IrAl(001)/KNbO3(001)/IrAl(001) capacitor (P4mm film, Ir-terminated electrodes) under short-circuit boundary conditions, 16 cation planes thick, ending in NbO2 below and KO above, CsCl-type IrAl strained to fit the film, abrupt single-domain model, polarized toward the top interface, reached by spontaneous reversal from the opposite polarity, at the interface that the polarization points toward by r²SCAN+rVV10 (remark: not checked against measurements; the electrode is strained by up to 6.1%) → 2D density of O(film)···Ir(electrode) close contacts 6.3 per nm², minimum distance between O in the film and Ir in the electrode 2.20 Å, average O(film)–Ir(electrode) contact distance 2.20 Å, 2D density of K(film)···Ir(electrode) close contacts 31.7 per nm², minimum distance between K in the film and Ir in the electrode 2.67 Å, average K(film)–Ir(electrode) contact distance 3.52 Å